Computed values

Crystal  Symmetry  System  Functional  Remark  Result
TaN  P-62m  -  DFT (PBE)  -  mean density of states in a window of roughly ±0.4 eV centred on EF 0.114 states/eV per atom
InGa2AlSbAs3  Cm  -  PET-OMAD-S (machine-learned potential)  -  bulk modulus 57 GPa
AuIn2  -  (111) film, about 11 Å thick, with Sn for the outermost In  r2SCAN meta-GGA  doubtful  mean density of states in a window of roughly ±0.2 eV centred on EF 0.385 states/eV per atom
CoNiSi₄(112̄0) surface  R3̄m  thickness t = 5.7 Å  DFT (PBE)  doubtful  mean density of states in a window of roughly ±0.2 eV centred on EF 0.587 states/eV per atom